At the PBE0-D3(BJ)/SMD//B3LYP-D4 with no outer waters level, the aqueous equilibrium [GaF5]²⁻ + F⁻ ⇌ [GaF6]³⁻ (remark: the same calculation in ωB97M-V/SMD missed its lab check; the method's mean absolute error on like measurements is 8.8 log units) shows a lg K for complex formation at 25 °C of 2.5.
According to r2SCAN on HSE06 geometries, a vacancy of Y in cubic Y2O3 (Ia-3) (charge +1, spin 1, on the Y site with 6 O at a mean 2.28 Å, about C1 symmetry, nucleus: O with 1 O at 1.32 Å and 2 Y at 2.58 to 2.62 Å, 3.84 Å from the atom with the most spin, mean of 2 alike) (remark: the state is in doubt; in a test radical the isotropic part was over 25% off the all-electron value) has an a$_{iso}$(¹⁷O) of -34.4 MHz and an axial component of the ¹⁷O hyperfine tensor, (A∥ − A$_{iso}$)/2 of -41.0 MHz.
At the HSE06-D3(BJ)//r2SCAN+rVV10 level, the reaction Y* + 3 F* + 2 CH4(g) → Y vacancy + YF(CH3)2(g) + 2 HF(g) at a top Y atom (originally bonded to 8 F) on YF3(010) (1.66 nm² cell) (remark: r2SCAN+rVV10 missed its lab check on which materials etch) shows a ΔE$_{rxn}$ per atom removed (overall reaction) of 11.24 eV.
At the r2SCAN-D4//ωB97X-D3(BJ) level, the formation of the GeI$_3$⁺/H⁻ ion pair in electron collisions with free GeHI$_3$ molecules (remark: not checked against measurements) shows a thermochemical threshold at 0 K of 9.77 eV.
At the r2SCAN on HSE06 geometries level, a Ga self-interstitial (Ga$_{\mathrm{i}}$) in gallium phosphide GaP (charge +2, spin 1/2, about Td symmetry, nucleus: P with 4 Ga at 2.33 to 2.37 Å, 4.57 Å from the atom with the most spin, mean of 12 alike) (remark: the isotropic part lacks core polarization) shows an isotropic ³¹P hyperfine coupling constant of 11.5 MHz and a b(³¹P) (A∥ = a + 2b) of 2.16 MHz.
According to ωB97M-V/SMD//B3LYP-D4, the aqueous oxidation of the Si-Si bond of Si(SiH3)2(OH)-SiH3 (a cluster model of silicon) by H2O2 with H3O⁺ (3 further explicit waters, etchant at 1 mol/L, its parts already together, one-step oxidation) (remark: this method missed its lab check) has a maximum Gibbs energy rise from the reactants or any minimum to a later transition state at 25 °C of 118.5 kJ mol⁻¹ and a log10(k$_{Eyring}$/s⁻¹) per bond at 25 °C with 1 mol/L pre-associated etchant of -8.0.
At the r2SCAN meta-GGA level, Ir on Ru's site in amorphous Ru37Ta37N26 (mean over sites) (remark: a learned potential made the glass) shows a Bader charge of Ir of -0.95 e, a QTAIM atomic volume of Ir of 18.5 Å^3, a local magnetic moment of Ir of 0.0 μ_B and a first-neighbour distance of the Ir atom of 2.30 Å.
According to PBEsol on r2SCAN geometries, shear displacement of 1/2[1$\bar{1}$0] across the (111) slip plane in Ge (Fd$\bar{3}$m) (in the glide set) (remark: not checked against measurements) has a γ$_{us}$ (normal relaxation only) of 3281 mJ/m².
According to r2SCAN+rVV10, the reaction O-H* + SiMe2(C2H4CF3)(NMe2) → O-SiMe2(C2H4CF3)* + HNMe2 (SiMe2(C2H4CF3)(NMe2) = (dimethylamino)dimethyl(3,3,3-trifluoropropyl)silane) on methylated amorphous SiO$_2$ with 2.8 Si-CH$_3$/nm² and 1.4 OH/nm² (model of SiOCH) (1.45 nm² cell) (remark: one patch of a glass that a learned potential made; the slab may have a lower form) has a Si-O distance of the bond formed in the reaction, in the product geometry of 1.64 Å.
At the r2SCAN+rVV10 level, the band of the bend of SiH bonded to three Si (the higher in wavenumber of 2 such; one mode per cell) at the reacting site after the step BH3(g) → BH2* + H* (at the two atoms of one dimer (bare Si and bare Si)) on bare Si(001) slab with the (2×1) reconstruction (2.4 nm² cell) (remark: not checked against measurements; this method's intensities are noisy on Si and Ge, and weak ones by twofold or more; the product may have lower forms) shows an out-of-plane IR intensity per cell of 0.2 km/mol.
At the optB88-vdW//r2SCAN+rVV10 level, the reaction aniline → NHPh* + H* (by N-H scission, with further changes of bonds) on clean C54-TiSi$_2$(001) (1.57 nm² cell) (remark: not checked against measurements; other bonds change too; the slab has a lower form) shows an adsorbed-product state energy with respect to the isolated reactants of -1.72 eV.
At the r2SCAN on r2SCAN+rVV10 geometries level, a Cl atom (bonded to 3 Mo of the surface) of reacted AlMe2Cl (split into C2H6Al (on Mo) and Cl (on Mo)) on pristine molybdenum (110) substrate (coverage 0.89 per nm²) (remark: other products may be lower) shows a Cl Bader charge (ground state) of -0.66 e, a final-state partial charge on Cl from Bader analysis, including the charge of the core hole of -0.13 e and a Bader electron gain ΔN of the adsorbate in response to core ionization (overestimates the transferred charge) of 0.52.
At the DFT (PBEsol) level, NaCl-type MgO with 1 Be substituted for Mg per 16 formula units ((001) film at +2% biaxial strain, space group Cm, pseudocubic axes a ≤ b, single domain at 0 K and fixed strain) (remark: not checked against measurements; r2SCAN+rVV10 missed a lab check of how strain shifts anatase's soft mode; r2SCAN+rVV10 misses the rise in permittivity seen in real (Be,Mg)O films) shows a field-induced polarization perpendicular to the film at 1 MV/cm, for the softer field polarity of 0.72 μC cm⁻² and an out-of-plane energy storage density at 1 MV/cm (softer polarity) of 0.36 J/cm³.
According to r2SCAN + spin-orbit coupling, the tin phosphide Sn$_4$P$_3$ (R$\bar{3}$m) (r2SCAN structure) has a (ρ₀λ)_a, constant mean free path of 17.2 ×10⁻¹⁶ Ω m², a resistivity–mean free path product for transport along c, constant-λ approximation of 32.0 ×10⁻¹⁶ Ω m² and a ρλ product (constant mean free path, from the direction-averaged conductivity) of 20.3 ×10⁻¹⁶ Ω m².
According to r2SCAN with semicore states, an O atom (bonded to 2 In, 1 Ga and 1 Zn at 1.87 to 2.27 Å) in amorphous InGaZnO4 of low density (5.24 g/cm³) (defect-free, quenched sample 4) (remark: such values missed their lab check; a learned potential made the glass) has a ¹⁷O QCC (C_Q) of -3.08 MHz.
According to r2SCAN+rVV10, a neutral Pb atom on Si's site in H-covered Si(001)-2×1 (2.36 nm² cell) (remark: its k-points omit Γ, so the gap may be too wide) has a theoretical gap of the thin slab with its surface states (with Pb in the top atomic layer) of 1.36 eV and a theoretical gap of the thin slab with its surface states (with Pb in the second atomic layer) of 1.36 eV.
At the HSE06-D3(BJ)//r2SCAN+rVV10 level, an inhibitor layer of hexanethiol (bound by HexSH → C6H13S* + H*, opening a bond of the surface) on amorphous Si$_3$N$_4$, surface groups: 4.3 NH$_2$/nm² + 4.3 NH/nm² (1.16 nm² cell) (remark: r2SCAN+rVV10 missed its lab check on layers' densities and losses; one patch of a glass that a learned potential made; sensitive to the site; the slab has a lower form; this layer may not form) shows a number of molecules per unit area at saturation (until sites run out or further molecules gain over 1.0 eV less than the first) of 2.6 molecules per nm².
At the r2SCAN meta-GGA level, Ta diffusing by the vacancy mechanism in Al-Sc compound Al$_3$Sc (Pm$\bar{3}$m) (on Al's site, paired with a vacancy of Al) shows a Bader charge on Ta at the saddle point of -0.91 e, a local magnetic moment on Ta in the transition state of 0.51 μ_B, a relaxation volume ΔV$_{rel}$ at the transition state of 1.5 Å^3, a closest Ta-Al contact in the saddle-point configuration of 2.62 Å and a closest Ta-Sc contact in the saddle-point configuration of 2.75 Å.
At the rev-vdW-DF2 level, the reaction Ru(EtCp)(dmpd)* + O* → Ru(cyclo[C(CHCH3)CHCHCHCH])(dmpd)* + OH* on Ru(0001) (dmpd: 2,4-dimethylpentadienyl) (remark: this method missed its lab check; an adsorbed state has a lower form, perhaps behind a barrier; no saddle, and the path may rise further) shows a ΔE$_{max}$ of the proposed path vs. separately adsorbed reactants of 1.40 eV.
According to r2SCAN+rVV10//rev-vdW-DF2, the reaction Ru(acac)3(g) + SiH3N(CH3)2(g) → RuSi(s) + 6/5 CH2CCCCH2(g) + CH3NCH2(g) + 3 CH3CHO(g) + 3 CO(g) + 41/10 H2(g) (acac: acetylacetonate) (remark: this method missed its lab check, putting depositions too far uphill) has an electronic energy of reaction of 11.20 eV, a Gibbs free energy of reaction at 200 °C and 1 bar partial pressure of each gas of 2.35 eV, a Gibbs free energy of reaction at 300 °C and 1 bar partial pressure of each gas of 0.78 eV and a Gibbs free energy of reaction at 400 °C and 1 bar partial pressure of each gas of -0.79 eV.
At the ωB97M-V/C-PCM//B3LYP-D4 level, the Si(OH)$_3$-NH$_2$ + HF reaction in water (Si–N bond breaking, silicon nitride cluster model) (3 further explicit waters, etchant at 1 mol/L, associative path) (remark: this method missed its lab check; ωB97M-V's Si-N barriers are far below those from measured etch rates) shows a maximum Gibbs energy rise from the reactants or any minimum to a later transition state at 25 °C of 18.5 kJ mol⁻¹ and a log10 of the Eyring rate constant per bond (s⁻¹) at 25 °C and 1 M etchant of 9.5.
According to harmonic transition-state theory on RPBE//rev-vdW-DF2, iodine transfer from adsorbed SiI$_2$N(CH$_3$)$_2$ to the Si-terminated TiSi(210) surface (b < c < a setting) to form adsorbed SiIN(CH$_3$)$_2$ has a log10 of the rate constant of the forward reaction in s⁻¹ at 200 °C of 11.3, a log10 of the rate constant of the forward reaction in s⁻¹ at 300 °C of 11.5, a log10 of the rate constant of the forward reaction in s⁻¹ at 400 °C of 11.6 and a log10 of the backward rate constant in site⁻¹ s⁻¹ at 300 °C and unit coverages of 12.0.
According to transition-state theory on optB88-vdW//r2SCAN+rVV10, HfCl4 adsorbed on a full inhibitor layer of butyltrihydroxysilane (bound by Si(nBu)(OH)3 → SiC4H11O3* + ½ H2; 5.4 per nm²) on clean (110) surface of tungsten (1.48 nm² cell, gas at 10 Pa) (remark: not checked against measurements; with estimated vibrations) has a log10 θ$_{eq}$ of the intact molecule at 250 °C, neglecting reactions of -8.3.
According to r2SCAN+rVV10, a top Zn atom (originally bonded to 4 F and 1 O) carrying 2 NMe3 on fluorinated (10$\bar{1}$0)-oriented wurtzite ZnO, fluorine areal density 11.9×10¹⁴ cm⁻² (1.34 nm² cell) (remark: a state may be metastable; the surface is metastable, as it has a lower form) has a Bader net atomic charge (NAC) of Zn of 1.33 e, a total ligand charge by Bader partitioning of 0.33 e, an outward displacement of the Zn atom of 1.58 Å, a d$_{min}$(Zn–surface) of 1.98 Å and a number of surface bonds retained by the Zn atom of 3.
At the DD-r2SCAN level, the complex formed by Si replacing Al and H in an interstitial position (Si$_{\mathrm{Al}}$–H$_{\mathrm{i}}$) in α-Al$_2$O$_3$ (in its lowest form at each charge) (remark: not checked against measurements) shows an algebraically smallest eigenvalue of P$_{ij}$, the elastic dipole tensor, in the 0 charge state (positive if the crystal expands) of -0.2 eV, an intermediate principal elastic dipole component, charge 0 (sign convention: positive = expansive) of 7.3 eV and a largest principal value of the elastic dipole tensor in charge state 0 (positive for lattice expansion) of 25.4 eV.
At the LC-ωPBE-D3(BJ)/SMD//B3LYP-D4 with no outer waters and a literature proton hydration energy level, the aqueous equilibrium [TaOCl(OH)3(H2O)]⁻ ⇌ [TaOCl(OH)4]²⁻ + H⁺ (remark: the same calculation in ωB97M-V/SMD missed its lab check; the method's mean absolute error on like measurements is 4.1 log units) shows a −log K$_a$ at 25 °C of 8.9.
According to r2SCAN+rVV10, As-for-S substitution in a freestanding 1T-phase HfS$_2$ monolayer (remark: such values missed their lab check) has an acceptor level (0/1−) above E$_v$ of 0.60 eV, an acceptor level (0/1−) below E$_c$ of 1.02 eV and an ε(0/-1) − E$_{vac}$ of -6.10 eV.
At the TASK level, an N vacancy near the interface of Al$_{0.5}$Ga$_{0.5}$N strained in-plane to the GaN(0001) lattice (1.0 Å into the Al0.5Ga0.5N from interface 1, the Ga face, (0001), of GaN against Al0.5Ga0.5N, at a site bonded to 1 Al + 3 Ga) (remark: one site in one model; shallow levels aren't counted) shows a q(E$_F$ = E$_{VBM}$), GaN of 1 e and a thermodynamically stable charge state at E$_F$ = E$_{CBM}$ in GaN of -1 e.
According to LAK, Mg$_2$Ir$_5$GeB$_2$ (P4/mbm) (r2SCAN structure) has a (ρ₀λ)_a, constant mean free path of 37.8 ×10⁻¹⁶ Ω m², a resistivity–mean free path product for transport along c, constant-λ approximation of 16.8 ×10⁻¹⁶ Ω m² and a ρλ product (constant mean free path, from the direction-averaged conductivity) of 26.7 ×10⁻¹⁶ Ω m².
At the RPBE + transition-state theory with r2SCAN vibrations level, the Ni-Al compound Ni$_5$Al$_3$ (Cmmm) (0.2 at.% excess Ni, with the a axis shorter than b) (remark: the same calculation in r2SCAN missed its lab check on diffusion in compounds; a lower path may exist) shows an Arrhenius activation energy of the c-axis mass-transport diffusion coefficient of Ni (not the tracer coefficient) at 300 °C of 2.76 eV, a log10 D_Ni (cm²/s) at 100 °C, ∥ c, net transport, not tracer of -37.4, a log10 D_Ni (cm²/s) at 300 °C, ∥ c, net transport, not tracer of -24.8 and a log10 D_Ni (cm²/s) at 400 °C, ∥ c, net transport, not tracer of -21.2.
According to r2SCAN+rVV10, (2,4-dimethylpentadienyl)(ethylcyclopentadienyl)ruthenium adsorbed on Si0.5Ge0.5(100)-(2×1), with one H on each dimer atom (coverage 0.82 per nm², intact) (remark: one random arrangement of the alloy) has a shortest adsorbate-surface Ru(ads)···H(surf) contact (non-bonded) of 2.99 Å and a largest Δd(Ru-C) on adsorption of -0.059 Å.
According to r2SCAN meta-GGA, a Ga-on-N antisite (GaN) in gallium nitride GaN (net spin 0 μB at charge +4 and 1 μB at charge +3) (remark: one charge is never the lowest (negative U); from an extrapolated curve; such barriers missed their lab check, and real ones can be far lower) has a classical electron capture barrier at charge +4 from the configuration coordinate diagram of 0.77 eV.